First-principles data

B1WC predicts that HgZnTe2 in P3m1 has a calculated Eg of 1.0 eV.
PET-MAD-S 1.6 (machine-learned potential) gives Ag2 La3 Zn1(101) in P4/mmm (film 10.6 angstroms in thickness) a surface energy γ of 1.0 J m-2.